Calculated properties

barium lead zirconium oxide (BaPbZr₂O₆) [P4/mmm, No. 123], -1% (001) biaxial strain by DFT (PBE) (remark: doubtful) → harmonic mean of the directional hole effective masses 1.571 m_0
SnSiO4 [P2], at 3 GPa by DFT (PBEsol) → harmonic mean of the directional hole effective masses 2.241 m_0